First-principles data

W3NbTe6S2, sheet
functional: r2SCAN+rVV10
remark: doubtful: it includes the strain energy of another functional's geometry
alloy formation energy referenced to the corresponding W2Te3S and Nb2Te3S sheets: 17.24 meV/atom

WNb3Te6S2, sheet
functional: r2SCAN+rVV10
remark: doubtful: it includes the strain energy of another functional's geometry
alloy formation energy referenced to the corresponding W2Te3S and Nb2Te3S sheets: -1.483 meV/atom